Relaxed structures from a DFT study of the reaction In(CH3)2* → InCH3* + CH3(g) (desorption of a radical) at a surface P atom on otherwise clean GaP(110)

They can include metastable forms and reference structures, such as a clean host or a free molecule. Learned potentials proposed many of the starting structures, and made any amorphous part.

A slab (C3Ga30H21InP30), relaxed in r2SCAN+rVV10 with the first 24 atoms held:
85
Lattice="11.5332 0 0 0 10.8736 0 0 0 27.5" pbc="T T F"
H 1.922 3.625 6
H 5.767 3.625 6
H 9.611 3.625 6
H 1.922 9.062 6
H 5.767 9.062 6
H 9.611 9.062 6
H 0 0.534 6.114
H 3.844 0.534 6.114
H 7.689 0.534 6.114
H 0 5.97 6.114
H 3.844 5.97 6.114
H 7.689 5.97 6.114
P 0 1.359 7.282
P 3.844 1.359 7.282
P 7.689 1.359 7.282
Ga 1.922 2.718 7.282
Ga 5.767 2.718 7.282
Ga 9.611 2.718 7.282
P 0 6.796 7.282
P 3.844 6.796 7.282
P 7.689 6.796 7.282
Ga 1.922 8.155 7.282
Ga 5.767 8.155 7.282
Ga 9.611 8.155 7.282
P 1.923 4.019 9.215
P 5.768 4.005 9.228
P 9.609 4.014 9.215
Ga 3.853 5.371 9.179
Ga 7.683 5.37 9.174
Ga 11.53 5.371 9.172
P 1.922 9.448 9.216
P 5.768 9.448 9.217
P 9.609 9.451 9.216
Ga -0.001 10.811 9.178
Ga 3.846 10.806 9.165
Ga 7.687 10.815 9.18
P 3.849 1.304 11.085
P 7.685 1.287 11.118
P 11.531 1.288 11.12
Ga 1.918 2.656 11.113
Ga 9.604 2.652 11.117
P 3.847 6.704 11.134
P 7.691 6.702 11.125
P 11.529 6.702 11.121
Ga 1.919 8.063 11.1
Ga 5.773 8.071 11.107
Ga 9.608 8.077 11.108
Ga 5.777 2.671 11.162
P 1.918 9.465 13.009
P 5.786 9.47 13.02
P 9.598 9.471 13.018
Ga 3.858 10.807 12.994
P 1.934 4.027 13.055
P 5.768 3.967 13.116
P 9.6 4.013 13.054
Ga 3.89 5.376 13.127
Ga 7.658 5.364 13.107
Ga 11.522 5.369 13.103
Ga 11.524 10.816 13.086
Ga 7.688 10.871 13.118
Ga 1.897 7.724 14.532
Ga 9.609 7.729 14.533
Ga 1.831 2.27 14.556
Ga 9.575 2.259 14.576
Ga 5.788 7.738 14.557
P 3.874 1.249 14.959
Ga 5.887 2.634 15.096
P 7.699 6.591 15.148
P 11.524 6.581 15.144
P 7.693 1.118 15.164
P 11.499 1.112 15.164
P 3.838 6.637 15.168
H 1.044 9.486 16.496
H 6.477 9.602 16.533
In 3.749 10.103 16.529
C 5.716 3.63 16.785
H 4.798 4.219 16.807
H 6.564 4.304 16.915
C 1.815 9.488 17.267
C 5.679 9.465 17.265
H 5.706 2.915 17.611
H 5.642 8.433 17.613
H 1.877 8.515 17.754
H 1.512 10.242 17.998
H 5.921 10.116 18.109

A slab (C2Ga30H18InP30, net moment 1 μB), relaxed in r2SCAN+rVV10 with the first 24 atoms held:
81
Lattice="11.5332 0 0 0 10.8736 0 0 0 27.5" pbc="T T F"
H 1.922 3.625 6
H 5.767 3.625 6
H 9.611 3.625 6
H 1.922 9.062 6
H 5.767 9.062 6
H 9.611 9.062 6
H 0 0.534 6.114
H 3.844 0.534 6.114
H 7.689 0.534 6.114
H 0 5.97 6.114
H 3.844 5.97 6.114
H 7.689 5.97 6.114
P 0 1.359 7.282
P 3.844 1.359 7.282
P 7.689 1.359 7.282
Ga 1.922 2.718 7.282
Ga 5.767 2.718 7.282
Ga 9.611 2.718 7.282
P 0 6.796 7.282
P 3.844 6.796 7.282
P 7.689 6.796 7.282
Ga 1.922 8.155 7.282
Ga 5.767 8.155 7.282
Ga 9.611 8.155 7.282
P 1.917 4.014 9.222
P 5.767 4.018 9.215
P 9.616 4.014 9.222
Ga 0 5.377 9.18
Ga 3.841 5.368 9.174
Ga 7.692 5.368 9.174
P 1.915 9.446 9.221
P 5.767 9.446 9.209
P 9.618 9.446 9.221
Ga 0 10.817 9.183
Ga 3.843 10.805 9.166
Ga 7.691 10.805 9.166
P 0 1.295 11.133
P 3.848 1.312 11.078
P 7.686 1.312 11.078
Ga 1.923 2.663 11.136
Ga 5.767 2.685 11.139
Ga 9.61 2.663 11.136
P 3.826 6.698 11.125
P 7.707 6.698 11.125
Ga 5.767 8.03 11.073
Ga 1.911 8.069 11.115
Ga 9.622 8.069 11.116
P 0 6.673 11.155
P 5.767 9.442 12.937
P 5.767 4.047 13.049
P 1.936 9.475 13.021
P 9.597 9.475 13.021
Ga 3.88 10.824 12.992
Ga 7.653 10.824 12.992
P 1.958 3.979 13.12
P 9.576 3.979 13.119
Ga 3.874 5.423 13.148
Ga 7.66 5.423 13.148
Ga 0 10.803 13.081
Ga 0 5.327 13.161
Ga 1.926 7.733 14.549
Ga 9.608 7.734 14.55
Ga 1.896 2.204 14.65
Ga 9.637 2.205 14.65
Ga 5.767 7.957 14.745
P 3.972 1.174 14.998
P 7.562 1.174 14.998
Ga 5.766 2.762 14.999
P 0 1.025 15.218
P 0 6.605 15.156
P 3.859 6.664 15.172
P 7.675 6.664 15.172
In 5.767 10.467 16.309
C 5.764 3.682 16.738
H 4.872 4.302 16.839
H 6.642 4.321 16.833
H 5.774 2.942 17.541
C 5.767 10.563 18.482
H 5.829 0.738 18.767
H 6.626 10.015 18.861
H 4.844 10.123 18.854

A slab (C2Ga30H18InP30, net moment 1 μB), relaxed in r2SCAN+rVV10 with the first 24 atoms held:
81
Lattice="11.5332 0 0 0 10.8736 0 0 0 27.5" pbc="T T F"
H 1.922 3.625 6
H 5.767 3.625 6
H 9.611 3.625 6
H 1.922 9.062 6
H 5.767 9.062 6
H 9.611 9.062 6
H 0 0.534 6.114
H 3.844 0.534 6.114
H 7.689 0.534 6.114
H 0 5.97 6.114
H 3.844 5.97 6.114
H 7.689 5.97 6.114
P 0 1.359 7.282
P 3.844 1.359 7.282
P 7.689 1.359 7.282
Ga 1.922 2.718 7.282
Ga 5.767 2.718 7.282
Ga 9.611 2.718 7.282
P 0 6.796 7.282
P 3.844 6.796 7.282
P 7.689 6.796 7.282
Ga 1.922 8.155 7.282
Ga 5.767 8.155 7.282
Ga 9.611 8.155 7.282
P 1.917 4.014 9.222
P 5.767 4.018 9.215
P 9.616 4.014 9.222
Ga 0 5.377 9.18
Ga 3.841 5.368 9.174
Ga 7.692 5.368 9.174
P 1.915 9.446 9.221
P 5.766 9.446 9.209
P 9.618 9.446 9.221
Ga 0 10.817 9.183
Ga 3.842 10.805 9.165
Ga 7.691 10.805 9.166
P 0 1.295 11.133
P 3.847 1.312 11.078
P 7.686 1.312 11.078
Ga 1.923 2.663 11.136
Ga 5.766 2.685 11.139
Ga 9.61 2.663 11.136
P 3.826 6.698 11.125
P 7.707 6.697 11.125
Ga 5.766 8.029 11.073
Ga 1.91 8.068 11.115
Ga 9.622 8.068 11.115
P 0 6.673 11.156
P 5.766 9.444 12.935
P 1.936 9.475 13.02
P 9.597 9.476 13.02
Ga 3.879 10.824 12.991
Ga 7.653 10.825 12.993
P 1.957 3.979 13.12
P 5.766 4.045 13.05
P 9.575 3.978 13.12
Ga 3.874 5.422 13.148
Ga 7.659 5.422 13.148
Ga 0 10.803 13.081
Ga 0 5.327 13.161
Ga 1.926 7.734 14.549
Ga 9.608 7.735 14.549
Ga 1.895 2.203 14.649
Ga 9.635 2.203 14.65
Ga 5.767 7.959 14.744
P 3.97 1.172 14.998
P 7.56 1.173 15
Ga 5.764 2.759 15.001
P -0.001 1.024 15.218
P 0 6.606 15.156
P 3.86 6.665 15.172
P 7.675 6.666 15.171
In 5.764 10.455 16.308
C 5.762 3.683 16.738
H 6.62 4.352 16.815
H 4.853 4.274 16.854
H 5.814 2.946 17.542
C 5.754 10.582 18.479
H 5.543 0.742 18.746
H 4.982 9.925 18.874
H 6.732 10.284 18.854
